DFT results

We ran r²SCAN on orthorhombic LiTiO₅As (Pnma, No. 62) and found that its stiffness coefficient c44 is 61.9 GPa, its stiffness coefficient c55 is 68.8 GPa and its stiffness coefficient c66 is 41.1 GPa.
When tetragonal CdCu₂Cl₄ (P-42m, No. 111) is calculated with r2SCAN shifted to the HSE06 gap, the ordinary refractive index at 589 nm is 1.95 and the index of refraction along c at a wavelength of 589 nm is 1.96.
We ran r²SCAN on 99Ru Mössbauer spectroscopy of tetragonal Rh₂RuYB (P4/mmm, No. 123) and found that its Ru IS vs. Ru metal is -0.34 mm/s, its Ru quadrupole coupling constant is -0.70 mm/s, its principal EFG component V_zz at the Ru site is -9.08 ×10²¹ V/m² and its η of the EFG at Ru is 0.00.
We ran r²SCAN on tetragonal Hf₃Si (I4/mmm, No. 139) and found that its density of states at the Fermi level with spin-orbit coupling is 0.52 per eV per atom and its cohesive energy with SOC is 5.95 eV atom⁻¹.
When Rb3TaTe2S2 (Fmm2) is calculated with r2SCAN+rVV10, the occupied Te 5p band center relative to the valence band maximum is -1.07 eV, the sulfur 3p occupation number per atom is 4.8 and the occupied S 3p band center relative to the valence band maximum is -1.97 eV.
We ran r²SCAN on monoclinic ordered TiGe₀.₂₅Si₀.₇₅ (P2₁/m, No. 11) and found that its ρλ figure of merit along the worst transport axis is 37.8 ×10⁻¹⁶ Ω m².
When SrPdN (P42/mmc) is calculated with r²SCAN, the absolute value of eQV_zz/h at the nitrogen nucleus is 0.499 MHz and the highest-frequency N NQR line is 0.394 MHz.
We ran r2SCAN+U+rVV10 on InVI2F (P4/mmm) and found that its principal EFG component V_zz at the F site is 9.71 ×10²¹ V/m² and its η of the EFG at F is 0.00.
We ran r²SCAN on Mg2Zn2Ga7 (C2/m) and found that its heat of formation is 0.0 eV atom⁻¹.
We ran r²SCAN on tetragonal Co₂CsS₂ (I4/mmm, No. 139) and found that its Im ε_inter at ħω = 0.5 eV is 0.33, its Im ε_inter at ħω = 0.75 eV is 1.3, its Im ε_inter at ħω = 1 eV is 4.2, its Im ε_inter at ħω = 1.25 eV is 5.6, its Im ε_inter at ħω = 1.5 eV is 4.0 and its Im ε_inter at ħω = 2 eV is 4.5.
When rhombohedral TiAl₂MgO₆ (R3, No. 146) is calculated with r2SCAN shifted to the HSE06 gap, the direct absorption edge (α = 1 μm⁻¹) is 5.31 eV, the calculated absorption threshold measured from the band-gap energy is 0.07 eV, the direct absorption edge (α = 10 μm⁻¹) is 5.41 eV, the α_dir(589 nm) is 0.00 per μm and the photovoltaic efficiency limit of a 0.5 μm film from direct optical transitions is 0.0 %.
We ran r²SCAN on tetragonal ordered Zr₃In₀.₇₅Al₀.₂₅ (P4/mmm, No. 123) and found that its lightness in the CIE L*a*b* color space is 80, its CIELAB a* (+ red, − green) is -2, its CIELAB yellow-blue coordinate b* is 1 and its CIE 1976 a,b chroma is 2.
We ran r²SCAN on monoclinic Mo₃NbTa (C2/m, No. 12) and found that its lightness in the CIE L*a*b* color space is 82, its CIELAB a* (+ red, − green) is 1, its CIELAB yellow-blue coordinate b* is -2 and its CIE 1976 a,b chroma is 2.
When trigonal AlHf₃CN (P-3m1, No. 164) is calculated with r²SCAN, the volume-specific absorption cross-section σ_abs/V of a small sphere in H₂O (400–700 nm) is 15 μm²/μm³ and the volume-specific absorption cross-section σ_abs/V of a small sphere in H₂O (700–1350 nm) is 5.5 μm²/μm³.
We ran r²SCAN on orthorhombic Sr₃Li₄P₄ (Immm, No. 71) and found that its r2SCAN band gap without spin-orbit coupling is 0.44 eV.
We ran r2SCAN+rVV10 on Sr2NpS4 (Pbam) and found that its neptunium 6d occupation number per atom is 2.3, its neptunium 5f occupation number per atom is 3.9, its occupied Np 5f band center relative to the valence band maximum is -0.98 eV, its sulfur 3p occupation number per atom is 5.0 and its occupied S 3p band center relative to the valence band maximum is -2.26 eV.
We ran r2SCAN shifted to the HSE06 gap + spin-orbit coupling on Rb2PbZnF6 (Fm-3m) and found that its direct absorption edge (α = 10 μm⁻¹) is 5.51 eV, its α_dir(589 nm) is 0.00 per μm and its photovoltaic efficiency limit of a 0.5 μm film from direct optical transitions is 0.0 %.
When orthorhombic CoCrHf (Imma, No. 74) is calculated with r²SCAN, the principal EFG component V_zz at the Hf site is -6.71 ×10²¹ V/m², the η of the EFG at Hf is 0.44, the absolute value of eQV_zz/h at the hafnium nucleus is 547 MHz, the highest-frequency Hf NQR line is 115 MHz, the principal EFG component V_zz at the Cr site is 3.27 ×10²¹ V/m² and the η of the EFG at Cr is 0.90.
When monoclinic UCr₂K₂Se₆ (C2/m, No. 12) is calculated with r2SCAN+rVV10, the effective mass of electrons along the crystallographic a axis is 0.75 m_0, the effective electron mass in the b direction is 0.85 m_0 and the m_e* (⊥ ab) is 7.2 m_0.
When Fr2NpO4 (I4/mmm) is calculated with r2SCAN+U, the largest on-site spin moment (sphere-integrated) is 0.95 μ_B.
When triclinic C₂₆H₃₁NO₃ (P1, No. 1) is calculated with r2SCAN + spin-orbit coupling, the valence-band spin splitting is 1 meV and the CB spin splitting is 0.00 meV.
When orthorhombic Al₄Au₄Pd₃ (Immm, No. 71) is calculated with r²SCAN, the heat of formation is -0.5 eV atom⁻¹.
When rhombohedral Ir₂MnHf₄ (R-3m, No. 166) is calculated with r²SCAN, the cell volume per atom is 19 Å³/atom.
We ran r²SCAN on Ca2AgZn (P21/m) and found that its silver 4d occupation number per atom is 9.9, its Ag 4d-band center vs. E_F (occupied states) is -5.17 eV, its zinc 3d occupation number per atom is 10 and its Zn 3d-band center vs. E_F (occupied states) is -7.46 eV.